Calculated properties

Crystal	Space group	Theory	Calculated smallest direct band-gap energy E$_{g}$,dir [eV]	Calculated electronic band gap E$_{g}$ with SOC included [eV]	Density ρ [g/cc]	Decomposition energy (negative if stable) [meV per atom]
orthorhombic ZnAl$_{2}$SiAs$_{4}$	P222$_{1}$	HSE06	1.80	1.70	4.16	16